Simulation summary

TiSiC₂ (P3m1), +2% biaxial strain in the (0001) plane; r²SCAN; calculated minimum direct band gap: 1.297 eV
Zn₂InAl₃O₈ (R3̄m); GGA-PBE; calculated minimum direct band gap: 3.009 eV
InGaSe2, sheet; PBE+SOC; calculated minimum direct band gap: 1.570 eV
LiCuB₂C₂ (P3̄m1); HSE03; calculated minimum direct band gap: 1.769 eV